MgGa$_{2}$SnN$_{4}$ in No. 25; r2SCAN0; calculated band-gap energy 3.0 eV
TaRu$_{4}$Al$_{3}$ in No. 65; PET-MAD-S 1.6 (machine-learned potential); formation enthalpy -0.8 eV per atom
CSe$_{2}$ in No. 136; PBEsol+D3 (remark: doubtful); electron effective mass m* 0.76 mₑ
LaNi$_{2}$B$_{2}$C in No. 139; PBEsol+SOC; electronic density of states near the Fermi level (within about 0.4 eV) 0.349 states/eV per atom